Compound; Case; Functional; Remark; d_Si-O (new bond, final state) [angstrom]; d_H-O (new bond, final state) [angstrom]
amorphous SiO₂ with an areal OH density of 4.1 groups/nm²; "reaction O-Si(nPr)(OMe)2* + H2O → O-Si(nPr)(OH)(OMe)* + MeOH (co-reactant's ligand exchange; following O-H* + Si(nPr)(OMe)3 → O-Si(nPr)(OMe)2* + MeOH; the grafted Si is bonded to one O of the surface), 1.45 nm² simulation cell"; r²SCAN+rVV10; one patch of a glass that a learned potential made; 1.65; 0.98